Simulation summary

| Compound | Symmetry | Case | Functional | Remark | Result |
|---|---|---|---|---|---|
| amorphous In-Ga-Zn oxide (In:Ga:Zn = 10:1:1) | - | O atom (bonded to 4 In; 3.19 Å from the defect) at interstitial H (charge -1; as a hydroxyl; nearest metals In at 2.4 Å, In at 2.5 Å, In at 2.6 Å, In at 2.7 Å and In at 2.9 Å) | r²SCAN | such values missed their lab check; a learned potential made the glass; the structure isn't a minimum in HSE06; it may ionize in a larger cell; metals trap two of the electrons, and in HSE06 such forms are almost never as stable as charge +1; includes a lasting rearrangement of the glass | ¹⁷O NMR quadrupolar coupling parameter C_Q 3.42 MHz; quadrupolar asymmetry parameter ηQ 0.39 |
| freestanding (111)-oriented Hf0.5Zr0.5O2 thin film 5 cation layers thick, cut from the ferroelectric orthorhombic Pca2_1 phase | - | polar axis c, Hf and Zr in alternate planes, in-plane lattice relaxed, with areas as cut, with 1 × (OH⁻ added on the positive face and H⁺ added on the negative face) per 45 Å² cell | r2SCAN+rVV10 | not checked against measurements; sensitive to the arrangement of H | vacuum level difference between the polar faces (positive minus negative) 0.11 eV; IE shift vs. bare film (from bulk Ev, avg. of both faces) -0.76 eV |
| alpha-Al2O3 | - | In at the Al position, neutral, 1e20 defects/cm³, averaged over directions | r2SCAN + T-matrix and Boltzmann transport | this method missed its lab check | κL reduction at room temperature 26 %; additional thermal resistivity at room temperature 9.0 m K/kW |
| N5Ta3 | Cmcm, #63 | Ni at the Ta position, on the 8f site with 6 N neighbours at a mean 2.09 Å | HSE | less sure for a partly filled d or f shell; this method missed its lab check | (2-/-) double acceptor level above the valence band 0.65 eV; (2-/-) double acceptor level below the conduction band 1.62 eV; (3-/2-) triple acceptor level above the valence band 1.03 eV; (3-/2-) triple acceptor level below the conduction band 1.24 eV |
| gaseous (3-dimethylaminopropyl)dimethylindium (InMe2(dmp)) | - | C atom (bonded to 2 H and 2 C), isolated molecule | r2SCAN on r2SCAN+rVV10 geometries | - | C Bader charge (ground state) 0.09 e; QTAIM charge of C in the presence of the core hole, including the hole's charge -1.07 e |
| a-InGaZnO4 model prepared by cooling at 270 K/ps | - | Zn atom (bonded to 4 O at 1.91 to 2.11 Å), defect-free, quenched sample 4 | r2SCAN with semicore states | such values missed their lab check; a learned potential made the glass | ⁶⁷Zn quadrupolar coupling constant C_Q -26.5 MHz |
| Mg5Tl2 | Ibam | r2SCAN structure, axes c < a < b | LAK + Boltzmann transport with a constant mean free path | the same calculation in r2SCAN missed its lab check | ordinary Hall coefficient R0 at 295 K in a weak field parallel to a (negative for electron-like carriers) -1.78 ×10⁻¹⁰ m³/C; 295 K ordinary Hall coeff. (low field, B along b, − for electrons, + for holes) -0.626 ×10⁻¹⁰ m³/C; initial slope dρ_H/dB of the ordinary Hall resistivity at 295 K for B ∥ c (negative if electron-like) 1.90 ×10⁻¹⁰ m³/C; orientationally averaged weak-field ordinary Hall coefficient at 295 K -0.169 ×10⁻¹⁰ m³/C |
| tetragonal O2Zr | - | Pb at the Zr position | r2SCAN with HSE06 band edges | - | no-phonon line energy for electron trapping by the defect in charge state -1 2.90 eV; Franck–Condon shift for electron capture at charge -1 0.97 eV; average phonon energy for electron capture in charge state -1 62 meV; lower bound on the electron–phonon coupling strength (Huang–Rhys S) for electron capture at defect charge -1 15.7; classical nonradiative multiphonon (NMP) barrier for electron capture in charge state -1 0.96 eV; full width at half maximum of the emission band at room temperature for electron capture at charge -1 0.63 eV |
| calcium–silver neutral-atom pair in isolation | - | lowest electronic state found, relative to the separate atoms | scalar-relativistic Hartree-Fock | not checked against measurements | interaction energy ΔE_int at 0.6 Å 962.6 eV; interaction energy ΔE_int at 0.7 Å 556.0 eV; interaction energy ΔE_int at 0.8 Å 327.9 eV; interaction energy ΔE_int at 0.9 Å 202.3 eV; interaction energy ΔE_int at 1 Å 130.1 eV; interaction energy ΔE_int at 1.1 Å 86.10 eV |
| ZrO2 in the polar orthorhombic Pca2_1 structure with Mo replacing 12.5% of the cations and 6.25% of the cation sites left empty for charge compensation | - | stress-free, one quasi-random Zr26Mo4O64 cell | DFT-LDA | not checked against measurements | a 5.211 Å; b-axis lattice constant 4.999 Å; lattice parameter c 5.035 Å |
| substitutional nitrogen impurity (N_O) in amorphous Ga2O3 | - | at an O site originally bonded to Ga at 1.82 Å, Ga at 1.91 Å, Ga at 1.95 Å | r²SCAN | a learned potential made the glass; not checked against measurements, and a related check on crystals missed; the RPA puts such levels lower in energy; one site in one model | (-/+) transition level below the conduction band 1.10 eV |
| monolayer MoS2, after adsorbing 2.9 F per nm² | - | 1.40 nm² cell | HSE06//r2SCAN+rVV10 | a rebuilt layer, which a real surface needn't reach | surface-modification-induced change in vacuum level relative to the electrostatic potential at the slab center 0.14 eV |
| Sr and Zr co-doped wurtzite AlN (8.33% and 8.33% of cation sites, respectively) | - | stress-free, one quasi-random Al40Sr4Zr4N48 cell, single domain | r²SCAN | not checked against measurements | elastic tensor component C11 313 GPa; elastic tensor component C12 131 GPa; elastic tensor component C13 110 GPa; elastic tensor component C33 295 GPa; elastic tensor component C44 94 GPa |
| NiAl(110) with 4.3 Cl per nm² on its terrace | - | etch step *AlCl2 + *Cl → AlCl3(g) (the Al is an adatom, and takes Cl from the terrace), 0.92 nm² cell | rev-vdW-DF2//r2SCAN+rVV10 | not checked against measurements | reaction energy with the separated products as the final state 1.71 eV; ΔE to the adsorbed final state, prior to desorption -0.09 eV; product desorption energy 1.80 eV |
| a-SiO2 with a surface OH coverage of 4.1 per nm² | - | reaction O-[C3H9Si]* + Ru(EtCp)2 → O-Ru(EtCp)* + [C3H9Si]EtCp (Ru(EtCp)2 = bis(ethylcyclopentadienyl)ruthenium) at a full inhibitor layer of (diethylamino)trimethylsilane (bound by SiMe3(NEt2) + H* → SiC3H9* + C4H11N; 2.8 per nm²), less one molecule per cell,, 1.45 nm² cell, gas at 10 Pa | transition-state theory on ωB97M-V//r2SCAN+rVV10 | not checked against measurements; a higher saddle may lie on the way; from a constrained structure, not a true saddle; one patch of a glass that a learned potential made; the slab has a lower form; with estimated vibrations | base-10 logarithm of the per-site net rate in s⁻¹ at 150 °C, assuming no competing reactions -40.9; base-10 logarithm of the per-site net rate in s⁻¹ at 250 °C, assuming no competing reactions -33.6; base-10 logarithm of the per-site net rate in s⁻¹ at 350 °C, assuming no competing reactions -28.7 |
| diamond cubic Si | Fd-3m | Mn on Si's site, charge -1, spin 2, about Cs symmetry, nucleus: Si with 3 Si at 2.33 Å and 1 Mn at 2.43 Å, 2.43 Å from the atom with the most spin | DD-PBE0 on HSE06 geometries | may be spin-contaminated | atomic spin population (Voronoi partitioning) 0.038 electrons |
| a-InGaZnO (In:Ga:Zn = 4:1:1) | - | O atom (bonded to 3 In and 1 Zn; 3.04 Å from the defect) at interstitial H (charge +1; as a hydroxyl; nearest metals Zn at 2.3 Å, In at 2.6 Å, Ga at 2.7 Å, In at 2.7 Å and In at 2.9 Å) | r²SCAN | not checked against measurements; a learned potential made the glass; includes a lasting rearrangement of the glass; without the cell's charged background, about 0.2 eV higher per unit of positive charge; with the core hole its sign may differ | initial-state O 1s core-level shift (CLS) from the mean O binding energy in the defect-free film 0.47 eV; initial-state chemical shift of the O 1s XPS binding energy from the same atom's defect-free value 0.67 eV |
| polar Pca2₁ phase of ZrO2 with 6.25 cat.% Ti | - | (001) film at -1% biaxial strain, one quasi-random Zr30Ti2O64 cell | r2SCAN+rVV10 | - | average Born effective charge of Ti 5.28 e; average Born effective charge of Zr 5.40 e; average Born effective charge of O -2.70 e |
| ordered In0.75Al0.25As | P-43m, #215 | Ta at the In position, an ordered alloy | HSE | spin-orbit coupling matters here, and is left out; less sure for a partly filled d or f shell | (+/2+) double donor level above the valence band 0.32 eV; (+/2+) double donor level below the conduction band 0.72 eV; (0/+) donor level above the valence band 0.85 eV; (0/+) donor level below the conduction band 0.19 eV |
| fluorinated monoclinic HfO2(-111) surface with 18.3 F atoms per nm² | - | one impact of a neutral 25 eV Ar atom, incident along the normal, aimed at a point 0.1 Å from the middle of the widest gap between the top atoms, on a line that passes 1.73 Å from F 1.0 Å above the top and 1.85 Å from F 0.3 Å above the top, slab at 0 K | r2SCAN molecular dynamics | one trajectory, not a mean | highest single-atom fluorine recoil energy in the target 2.70 eV |
| polar orthorhombic (Pca21) HfO2 with Ti on 12.5% of the cation sites | - | stress-free, one quasi-random Hf28Ti4O64 cell, uniform polarization reversal with oxygen crossing the cation planes, through Pbcm | r2SCAN+rVV10 | this method missed its lab check; real films switch at far lower fields | forward-switching intrinsic Ec, from the steepest gradient of the energy–polarization path 15.3 MV/cm; intrinsic coercive field from the maximum slope of the switching path, backward 15.2 MV/cm |
| the gas-phase reaction GaMe3 + H2S → GaMe2(SH) + CH4 | - | - | transition-state theory on CCSD(T)//PBE0-D3(BJ) | not checked against measurements; the barrier from the reactants' complex may be much higher | lg(k′/s⁻¹) at 200 °C and 100 Pa coreactant partial pressure, pseudo-first-order -3.4; lg(k′/s⁻¹) at 300 °C and 100 Pa coreactant partial pressure, pseudo-first-order -2.3; lg(k′/s⁻¹) at 400 °C and 100 Pa coreactant partial pressure, pseudo-first-order -1.5 |
| Au | Fm-3m, #225 | in tension along [100], other stresses relaxed | r²SCAN | - | volumetric strain at a tensile strain of 1% 0.1 %; volumetric strain at a tensile strain of 2.5% 0.2 %; volumetric strain at a tensile strain of 5% 0.6 %; volumetric strain at a tensile strain of 7.5% 1.2 % |
| alpha-GaN | - | complex of Al at the Ga position and the Ga vacancy, charge -1, spin 1, about C1 symmetry, nucleus: Ga with 4 N at 1.92 to 1.96 Å, 1.92 Å from the atom with the most spin, the 2nd highest in isotropic coupling's size of 3 such | DD-PBE0 on HSE06 geometries | the isotropic part lacks core polarization | ⁶⁹Ga isotropic hyperfine coupling -48.8 MHz; axial hyperfine coupling constant b of ⁶⁹Ga (with A∥ = a + 2b) 0.46 MHz |
| hexagonal InN | - | Ru at the In position | HSE | an unsure finite-size correction; less sure for a partly filled d or f shell; this method missed its lab check | (2+/3+) triple donor level above the valence band 0.30 eV; (2+/3+) triple donor level below the conduction band 0.37 eV |
| wurtzite Al0.75Sc0.25N with La on 16.7% of the cation sites | - | (0001) film at +3% biaxial strain, one quasi-random Al28Sc12La8N48 cell, single domain | r²SCAN | not checked against measurements | piezoelectric stress coefficient e33 2.49 C/m²; piezoelectric stress coefficient e31 -0.55 C/m²; piezoelectric stress coefficient e15 -0.32 C/m²; e31,f -2.09 C/m² |
| CH3CH(CH2)CH3 on the mixed aluminum/rhodium-terminated RhAl (110) surface | - | - | optB88-vdW//rev-vdW-DF2 | the same calculation in rev-vdW-DF2 missed its lab check | E_form using CH4 gas and H2 gas as references 2.26 eV |
| dissociative ionization of gaseous GeFBr3 into GeBr3 + F⁺ + 2 e⁻ by electron impact | - | - | ωB97M-V//ωB97X-D3(BJ) | not checked against measurements | Eth (thermochemical, 0 K) 22.35 eV |
| the reaction AlCl3* → AlCl2* + Cl* on Rh(111) | - | - | harmonic transition-state theory on RPBE//rev-vdW-DF2 | - | log10(kf/s⁻¹) at 200 °C 10.9; log10(kf/s⁻¹) at 300 °C 11.2; log10(kf/s⁻¹) at 400 °C 11.4; log10 of the site-normalized backward rate constant in s⁻¹ at unit coverages, 300 °C 10.0; log10 of the reaction probability per incident gas molecule at 300 °C 0.0 |
| fluorosilicate glass (SiOF) with 7 atomic percent fluorine (model composition Si36F8O68) | - | reaction Si-F + HBr → Si-Br + HF of one molecule with one Si-F bond, lowest found in a search over such bonds | PBE0-D3(BJ) on r2SCAN+rVV10 geometries | barely checked against measurements; the glass is a bond-switching model; probably about 0.2 eV too low, to judge by coupled cluster on molecules | ETS (vs. free gas + empty glass) 1.43 eV |
| anatase O2Ti | I41/amd, #141 | Ge at the Ti position | r2SCAN with HSE06 band edges | - | lower limit of the stable charge states 0.00 e |
| theta-NTa | P-6m2, #187 | - | r2SCAN + Boltzmann transport | this method missed its lab check | λa at 295 K, electron mean free path from (ρλ)_a/ρph,a 73.5 nm; phonon-limited electron mean free path at 295 K along the c axis, calculated as ρλ divided by the phonon-limited resistivity 86.2 nm; λe along a (current-weighted, T = 295 K) 107 nm; λe along c (current-weighted, T = 295 K) 121 nm |